First-principles data

[ωB97M-V/SMD//B3LYP-D4] the intermediate in the aqueous cleavage of the Si-Si bond of SiH(OH)-SiH2 in the ring SiH(OH)(SiH2)3 (a cluster model of amorphous silicon) by water, 3 further explicit waters, in pure water, direct path with no adduct; at this point: with the bond broken and a new group on the center: IAO partial charge of the central Si = 1.20 e, net atomic charge of the leaving Si from IAO population analysis = -0.31 e
[r²SCAN+rVV10] gadolinium-doped wurtzite Al₀.₈₃Sc₀.₁₇N (12.5% of cation sites), single-domain, fully relaxed Al₃₄Sc₈Gd₆N₄₈ supercell, one special quasi-random structure: clamped-ion term e33^(0) = -0.53 C/m², internal-strain contribution to the piezoelectric constant e33 = 2.69 C/m², clamped-ion elastic constant C33 = 372 GPa
[HISS] a-Hf₀.₅Zr₀.₅O₂/a-SiO₂ interface with a nearby oxygen vacancy, a-SiO₂ side, 3.1 Å from interface 1, site with 2 Si nearest neighbors, Fermi level at the valence band maximum of a-Hf₀.₅Zr₀.₅O₂, O₂ molecule reference (remark: one site in one model; not converged with the cell's size; not checked against measurements): formation energy (q = +2) = -0.56 eV
[scalar-relativistic MP2] an isolated pair of neutral F and Ir atoms, lowest electronic state found, head-on collision, by centre-of-mass energy (remark: not checked against measurements): closest-approach distance at 1000 eV = 0.503 Å, closest-approach distance at 3000 eV = 0.3431 Å
[HISS] Ga_Hf point defect close to the interface of amorphous HfO₂ on amorphous InGaZn₄O₇, 5-coordinated site (all O) in amorphous HfO₂, 0.7 Å away from interface 1 (remark: one site in one model; the same calculation in HSE06 missed its lab check): effective Hubbard correlation energy U of the defect at charge 0 = -0.63 eV
[HSE06] HfO2 (Pca21), Mg on Hf's site next to a vacancy of O, in its lowest form at each charge (remark: the supercell may bias an open shell's anisotropy; its two charges lie on unlike sites or axes; not checked against measurements): ε(-1/-2) − E_VBM at ΔV/V = -1.5% (hydrostatic) = 4.611 eV, ε(-1/-2) − E_VBM at ΔV/V = +1.5% (hydrostatic) = 4.662 eV, ε(-1/-2) − E_VBM at -2% biaxial (001) strain = 4.661 eV, ε(-1/-2) − E_VBM at +2% biaxial (001) strain = 4.626 eV, defect level E(-1/-2) − Ev, uniaxially stressed along [100] to -1% strain = 4.630 eV, defect level E(-1/-2) − Ev, uniaxially stressed along [100] to +1% strain = 4.636 eV
[RPBE//rev-vdW-DF2] reaction of adsorbed Mo(NH)F with adsorbed H to produce adsorbed Mo(NH) and HF on the Mo/N-terminated (001) surface of β-Mo₂N (remark: the barrier may be far too high, as the path may not begin at the reactant's lowest pose): ΔE‡ from the separately adsorbed reactants = 2.47 eV
[transition-state theory on HSE06-D3(BJ)//r²SCAN+rVV10 with a CCSD(T) cluster correction] β-Si₃N₄(0001) surface with 6.0 OH groups and 6.0 NH groups per nm², etch step (*N)SiF3 + HF(g) + HF(g) → *NH + HF(g) + SiF4(g) (HF breaking the last Si-N back bond, with a second HF as the proton's relay; once the site has reacted with 2 HF), 1.50 nm² surface cell (remark: r2SCAN+rVV10 missed its lab check on barriers; the surface is metastable, as it has a lower form): log10 of the rate constant in s⁻¹ for reaction from the adsorbed state at 25 °C = -16.8, log10 of the rate constant in s⁻¹ for reaction from the adsorbed state at 250 °C = -4.5, log10 of the rate constant in s⁻¹ for reaction from the adsorbed state at 600 °C = 1.9